At the rev-vdW-DF2 level, NbSeS in R-3m shows a ρ of 5.492 g/cm^3, a nearest-neighbor distance averaged over all atoms of 2.543 Å, an a-axis lattice constant of 3.397 Å, a unit-cell parameter c of 74.04 Å and an average distance from the Nb site to its 6 nearest neighbors of 2.544 Å.